{"compound": "trigonal HfRuP8", "space_group": "P-31c", "method": "HSE06", "theoretical E_gap [eV]": 0.00}